Calculated properties

1. C18H26K2N2O4S4 [No. 2]: r2SCAN+rVV10 formation energy from the elements -0.33 eV/atom
2. ordered Ba0.5Sr0.5LaSe2 [No. 10]: r2SCAN+rVV10 formation energy from the elements -2.29 eV/atom
3. MnRu2Ir5 [I4/mmm]: r2SCAN formation energy from the elements -0.14 eV/atom
4. TiPd2Cu2 [No. 12]: r2SCAN formation energy from the elements -0.38 eV/atom